{"formula": "hydrogen-passivated germanium (110) surface", "case": "neutral Si atom on Ge's site, 1.36 nm² cell", "xc": "HSE06-D3(BJ)//r2SCAN+rVV10", "remark": "r2SCAN+rVV10 missed its lab check", "segregation energy from the sixth atomic layer to the top atomic layer (negative if favourable) [eV]": -0.15, "segregation energy from the sixth atomic layer to the second atomic layer (negative if favourable) [eV]": -0.02, "segregation energy from the sixth atomic layer to the third atomic layer (negative if favourable) [eV]": 0.00, "segregation energy from the sixth atomic layer to the fourth atomic layer (negative if favourable) [eV]": 0.00}
{"formula": "gas-phase reaction In(Me-amd) + H2O → In(OH) + HMe-amd", "case": "Me-amd: N,N'-dimethylacetamidinato", "xc": "transition-state theory on ωB97M(2)//PBE0-D3(BJ)", "remark": "not checked against measurements; the saddle lies below the separated products; the reactants first form a complex; the barrier from the reactants' complex may be much higher", "log10 of the rate per molecule in s⁻¹ under 100 Pa of the co-reactant (200 °C)": 3.9, "log10 of the rate per molecule in s⁻¹ under 100 Pa of the co-reactant (300 °C)": 3.6, "log10 of the rate per molecule in s⁻¹ under 100 Pa of the co-reactant (400 °C)": 3.4}
{"formula": "Si–O bond cleavage in Si(OSiH₃)₂F-OSiH₃ (a cluster model of SiO₂) by HCl in aqueous solution", "case": "3 further explicit waters, etchant at 1 mol/L, its parts already together, associative path", "xc": "ωB97M-V/SMD//B3LYP-D4", "remark": "this method missed its lab check; the change with temperature is unreliable", "Gibbs energy barrier at 80 °C (largest rise from the reactants or any minimum reached first) [kJ/mol]": 96.5, "log10 of the Eyring rate per bond in s⁻¹ (80 °C, 1 mol/L of preassociated etchant)": -1.4}
{"formula": "isolated N⁰–Pb⁰ atom pair", "case": "lowest electronic state found, spin-unrestricted", "xc": "scalar-relativistic r2SCAN", "net number of unpaired spins (0.5 Å apart)": 1, "net number of unpaired spins (0.6 Å apart)": 1, "net number of unpaired spins (0.7 Å apart)": 1, "net number of unpaired spins (0.8 Å apart)": 1, "net number of unpaired spins (0.9 Å apart)": 1, "net number of unpaired spins (1 Å apart)": 1}
{"formula": "fluorinated α-Al2O3(0001), with 15.3 bridging F per nm²", "case": "recoil ejection of AlF from the surface, kick along the outward normal to the group AlF as a whole with ligands that it shared with its neighbours, which has 3 Al-O, 2 Al-F and 1 F-Al bonds to the surface and whose Al lies 0.84 Å below the highest atom, 1.37 nm² cell at 0 K, one trajectory after a recoil of 7.416 eV", "xc": "r2SCAN molecular dynamics", "remark": "may be off, as the trajectory didn't conserve energy well", "rise of the AlF (at 154.67 fs) [Å]": 3.51}
{"formula": "reaction Mo((CH3)3CN)2(N(CH3)2)2* → Mo(CH3C(CH2)(CH3)N)((CH3)3CN)(N(CH3)2)2* + H* on Mo(110) precovered with 11.4 Si per nm²", "case": "1.75 nm² cell", "xc": "rev-vdW-DF2", "remark": "this method missed its lab check on clean surfaces' barriers; the surface itself rearranges", "activation barrier from the adsorbed reactant [eV]": 1.44}
{"formula": "first intermediate in the H₃PO₄-assisted hydrolysis of the Si-N bond of the silicon nitride cluster model Si(NH₂)₃-NH₂ in aqueous solution", "case": "3 further explicit waters, etchant at 1 mol/L, associative path; at this point: adduct", "xc": "ωB97M-V/SMD//B3LYP-D4", "Si-N Wiberg bond order (bond to the leaving group)": 0.52, "intrinsic atomic orbital charge on the central Si [e]": 1.73, "intrinsic atomic orbital charge on the leaving N [e]": -0.80, "Si-O Wiberg bond order (new bond)": 0.46}
{"formula": "hexagonal Zr (zirconium)", "sg": "P6₃/mmc", "case": "cobalt interstitial", "xc": "r2SCAN meta-GGA", "remark": "not checked against measurements", "solution energy (against bulk Co) [eV]": 0.93}
{"formula": "gas-phase reaction AlCl3 + HF → AlFCl2 + HCl", "xc": "r2SCAN-D4//PBE0-D3(BJ)", "reaction enthalpy at 298 K [kJ/mol]": -24.6}
{"formula": "hydrolytic Si–O cleavage facilitated by aqueous ethylenediamine in a SiF₃-OSi(OH)₃ cluster representing SiO₂", "case": "3 further explicit waters, etchant at 1 mol/L, associative path", "xc": "PBE0-D3(BJ)/SMD//B3LYP-D4", "remark": "this method missed its lab check", "Gibbs energy of the reactant complex relative to the separated reactants (25 °C) [kJ/mol]": -15.6, "Gibbs energy of the first transition state relative to the separated reactants (Si-O forms, 25 °C) [kJ/mol]": 0.7, "Gibbs energy of the first intermediate relative to the separated reactants (adduct, 25 °C) [kJ/mol]": -16.7, "Gibbs energy of the second transition state relative to the separated reactants (2 H transfers, 25 °C) [kJ/mol]": -13.8, "Gibbs energy of the second intermediate relative to the separated reactants (adduct, 25 °C) [kJ/mol]": -65.7, "Gibbs energy of the third transition state relative to the separated reactants (Si-O forms and H transfer, 25 °C) [kJ/mol]": -19.5}
{"formula": "Al(CH₃CH(CH₃)O)I* → AlI* + CH₃CH(CH₃)O* on the Al-terminated Al₃Ti(110) surface", "xc": "harmonic transition-state theory on rev-vdW-DF2", "remark": "this method missed its lab check on barriers; the saddle has no imaginary mode on a rigid slab", "log10 of the forward rate constant in s⁻¹ (200 °C)": 4.2, "log10 of the forward rate constant in s⁻¹ (300 °C)": 5.7, "log10 of the forward rate constant in s⁻¹ (400 °C)": 6.7, "log10 of the backward rate constant in s⁻¹ (300 °C, per site at unit coverages)": 10.0}
{"formula": "gaseous IrH2Cl", "case": "name: chlorodihydridoiridium", "xc": "ωB97M-V//ωB97X-D3(BJ)", "remark": "not checked against measurements", "vertical ionization energy [eV]": 9.20, "adiabatic ionization energy [eV]": 9.11, "vertical electron affinity [eV]": 1.29, "adiabatic electron affinity [eV]": 2.56, "anion vertical detachment energy [eV]": 2.85}
{"formula": "amorphous-phase Si₂N₂O", "case": "one triplet O2 molecule, at one cell's bottleneck, centred 1 Å from the nearest atom of the undisturbed glass, closest contact O to O 2.14 Å, at the transition state", "xc": "r2SCAN+rVV10", "remark": "a learned potential made the glass; the search can miss sites where the gas takes an electron or reacts; for the intact gas, which may also react with the glass; the gas reacts beyond the saddle; the gas is partly an ion, which semilocal DFT favours; another electronic state may be lower", "Bader charge of the molecule [e]": -0.38, "share of the free molecule's spin that stays on it": 0.81, "bond length in the molecule [Å]": 1.267, "largest displacement of an atom of the glass [Å]": 1.12, "strain energy of the glass [eV]": 2.85}
{"formula": "Si(100)-(2×1), with one H on each dimer atom", "case": "F atom (bonded to Si of the surface; one of 2 alike) of reacted SF4 (split into F2S (on Si) and 2 × F (on Si)), coverage 0.85 per nm²", "xc": "HSE06 ΔSCF on r2SCAN+rVV10 geometries", "remark": "not checked against measurements; other products may be lower", "core-level F 1s binding-energy shift (relative to F bonded to S in gaseous SF4, the mean over its unlike such atoms) [eV]": -3.80}
{"formula": "Al(CH₃)₂(a) + WCl₅(a) → Al(CH₃)₂Cl(a) + WCl₄(a) on a W(110) surface", "xc": "optB88-vdW//rev-vdW-DF2", "remark": "the same calculation in rev-vdW-DF2 missed its lab check; close to its periodic image, so may depend on the cell's size; only an estimate, as no saddle converged; further bonds break past the saddle", "activation barrier from the separately adsorbed reactants [eV]": 0.08}
{"formula": "CuAu-I ordered InGaAs2", "sg": "P-4m2", "case": "Cu on Ga's site, an ordered alloy, in its lowest form at each charge", "xc": "HSE06 hybrid DFT", "remark": "a charge isn't stable at this strain; not checked against measurements", "transition level above the valence band top at +2% biaxial strain in the (001) plane (-1/-2) [eV]": 0.571}